Calculated properties

According to r²SCAN+rVV10, P42/nmc tetragonal Hf₀.₅Zr₀.₅O₂, Sc on 18.8% of cation sites, compensating O vacancies on 4.69% of O sites (relaxed lattice parameters and positions (zero stress), one Hf₁₃Zr₁₃Sc₆O₆₁ SQS, no configurational averaging) (remark: the tetragonal cell is distorted, and is tetragonal only on average; nearer to cubic than to tetragonal) has an effective coordination number of Sc of 6.5, an average bond length of Sc of 2.161 angstrom, an effective coordination number of Hf of 6.8, an average bond length of Hf of 2.133 angstrom, an effective coordination number of Zr of 6.8 and an average bond length of Zr of 2.154 angstrom.
According to r²SCAN+rVV10, tetragonal (P42/nmc) ZrO2 with Sc on 6.25% of the cation sites and Nb on 6.25% of the cation sites (stress-free, one quasi-random Zr28Sc2Nb2O64 cell) has an effective coordination number of Sc of 6.5, an average bond length of Sc of 2.171 angstrom, an effective coordination number of Zr of 6.6, an average bond length of Zr of 2.151 angstrom, an effective coordination number of Nb of 4.5 and an average bond length of Nb of 1.943 angstrom.
At the r²SCAN+rVV10 level, monoclinic HfO₂, space group P21/c, with Sc on 6.25% and Nb on 6.25% of cation sites (relaxed lattice parameters and positions (zero stress), one Hf₂₈Sc₂Nb₂O₆₄ SQS, no configurational averaging) shows an effective coordination number of Sc of 6.5, an average bond length of Sc of 2.143 angstrom, an effective coordination number of Hf of 6.7, an average bond length of Hf of 2.124 angstrom, an effective coordination number of Nb of 6.5 and an average bond length of Nb of 2.043 angstrom.
At the r²SCAN+rVV10 level, monoclinic (P21/c) Hf₀.₅Zr₀.₅O₂ where Ga and Sc occupy 6.25% and 6.25% of the cation sites and compensating vacancies occupy 3.12% of the O sites (relaxed lattice parameters and positions (zero stress), one Hf₁₄Zr₁₄Ga₂Sc₂O₆₂ SQS, no configurational averaging) shows an effective coordination number of Sc of 5.7, an average bond length of Sc of 2.101 angstrom, an effective coordination number of O of 3.4 and an average bond length of O of 2.115 angstrom.
At the r²SCAN+rVV10 level, scandium-doped tetragonal ZrO₂ (P42/nmc), 6.25% of cation sites, with O vacancies on 1.56% (compensating) plus 1.56% (uncompensated) of O sites (relaxed lattice parameters and positions (zero stress), one Zr₃₀Sc₂O₆₂ SQS, no configurational averaging) shows an effective coordination number of Sc of 6.3, an average bond length of Sc of 2.146 angstrom, an effective coordination number of Zr of 6.6, an average bond length of Zr of 2.155 angstrom, an effective coordination number of O of 3.4 and an average bond length of O of 2.155 angstrom.
According to r²SCAN+rVV10, YScO₃ with the perovskite structure (cell and ions fully relaxed at 0 GPa, Pnma) (remark: not checked against measurements) has an effective coordination number of Sc of 6, a max. Sc displacement from ideal site of 0.00 angstrom and a max. O displacement from ideal site of 0.77 angstrom.
At the r²SCAN+rVV10 level, polar orthorhombic (Pca21) Hf0.5Zr0.5O2 with Sc on 12.5% of the cation sites and compensating vacancies on 3.12% of the O sites ((001) film at 0% biaxial strain, one quasi-random Hf14Zr14Sc4O62 cell) shows an effective coordination number of Sc of 6.2, an average bond length of Sc of 2.136 angstrom, an effective coordination number of Hf of 6.6, an average bond length of Hf of 2.126 angstrom, an effective coordination number of Zr of 6.5 and an average bond length of Zr of 2.138 angstrom.
At the r²SCAN+rVV10 level, polar orthorhombic (Pca21) Hf0.5Zr0.5O2 with Y on 3.12% of the cation sites, Sc on 3.12% of the cation sites and compensating vacancies on 1.56% of the O sites (stress-free, one quasi-random Hf15Zr15YScO63 cell) shows an effective coordination number of Sc of 5.8, an average bond length of Sc of 2.116 angstrom, an effective coordination number of O of 3.4 and an average bond length of O of 2.137 angstrom.
According to r²SCAN+rVV10, the polar Pca2₁ phase of Hf₀.₅Zr₀.₅O₂ with 6.25 cat.% Sc and compensating vacancies on 1.56% of O sites ((001) epitaxial film, -3% biaxial strain, alloy modeled by one Hf₁₅Zr₁₅Sc₂O₆₃ SQS) has an effective coordination number of Sc of 6.2, an average bond length of Sc of 2.109 angstrom, an effective coordination number of Hf of 6.7, an average bond length of Hf of 2.105 angstrom, an effective coordination number of Zr of 6.7 and an average bond length of Zr of 2.118 angstrom.
At the r²SCAN+rVV10 level, the polar Pca2₁ phase of ZrO₂ with 6.25 cat.% Sc and compensating vacancies on 1.56% of O sites (in-plane lattice fixed to the polar phase's (111) plane at +3% biaxial strain, most stable orientation of this phase, one Zr₃₀Sc₂O₆₃ special quasirandom structure) (remark: the best-oriented polar phase is strongly distorted) shows an effective coordination number of Sc of 5.8, an average bond length of Sc of 2.134 angstrom, an effective coordination number of Zr of 6.4, an average bond length of Zr of 2.147 angstrom, an effective coordination number of O of 3.3 and an average bond length of O of 2.149 angstrom.
At the r²SCAN+rVV10 level, the nonpolar orthorhombic Pbcn polymorph of Hf₀.₅Zr₀.₅O₂ at cation fractions of 12.5% Sc and 12.5% Ta (relaxed lattice parameters and positions (zero stress), one Hf₁₂Zr₁₂Sc₄Ta₄O₆₄ SQS, no configurational averaging) shows an effective coordination number of Sc of 5.8, an average bond length of Sc of 2.106 angstrom, an effective coordination number of Hf of 5.8, an average bond length of Hf of 2.078 angstrom, an effective coordination number of Zr of 5.8 and an average bond length of Zr of 2.091 angstrom.
According to r²SCAN+rVV10, monoclinic (P21/c) Hf0.5Zr0.5O2 with Sc on 6.25% of the cation sites and compensating vacancies on 1.56% of the O sites (stress-free, one quasi-random Hf15Zr15Sc2O63 cell) has an effective coordination number of Sc of 6.2, an average bond length of Sc of 2.129 angstrom, an effective coordination number of Hf of 6.7, an average bond length of Hf of 2.124 angstrom, an effective coordination number of Zr of 6.6 and an average bond length of Zr of 2.137 angstrom.
At the r²SCAN+rVV10 level, monoclinic HfO₂, space group P21/c, with Sc on 12.5% and Ta on 12.5% of cation sites (relaxed lattice parameters and positions (zero stress), one Hf₂₄Sc₄Ta₄O₆₄ SQS, no configurational averaging) shows an effective coordination number of Sc of 6.4, an average bond length of Sc of 2.137 angstrom, an effective coordination number of Hf of 6.7, an average bond length of Hf of 2.122 angstrom, an effective coordination number of Ta of 6.6 and an average bond length of Ta of 2.040 angstrom.
According to r²SCAN+rVV10, O-deficient, Sc-doped monoclinic ZrO₂ (P21/c), 12.5% of cation sites holding Sc and 3.12% of O sites empty for charge neutrality (relaxed lattice parameters and positions (zero stress), one Zr₂₈Sc₄O₆₂ SQS, no configurational averaging) has an effective coordination number of Sc of 6.1, an average bond length of Sc of 2.124 angstrom, an effective coordination number of Zr of 6.5, an average bond length of Zr of 2.134 angstrom, an effective coordination number of O of 3.4 and an average bond length of O of 2.135 angstrom.
According to r²SCAN+rVV10, scandium and niobium co-doped tetragonal-phase ZrO₂ (P42/nmc), at 3.12% and 3.12% of cation sites, respectively (relaxed lattice parameters and positions (zero stress), one Zr₃₀ScNbO₆₄ SQS, no configurational averaging) has an effective coordination number of Sc of 6.5, an average bond length of Sc of 2.170 angstrom, an effective coordination number of Zr of 6.7, an average bond length of Zr of 2.154 angstrom, an effective coordination number of Nb of 4.3 and an average bond length of Nb of 1.926 angstrom.
At the r²SCAN+rVV10 level, monoclinic (P21/c) Hf₀.₅Zr₀.₅O₂ where La and Sc occupy 6.25% and 6.25% of the cation sites and compensating vacancies occupy 3.12% of the O sites (relaxed lattice parameters and positions (zero stress), one Hf₁₄Zr₁₄La₂Sc₂O₆₂ SQS, no configurational averaging) shows an effective coordination number of Sc of 5.7, an average bond length of Sc of 2.113 angstrom, an effective coordination number of O of 3.3 and an average bond length of O of 2.137 angstrom.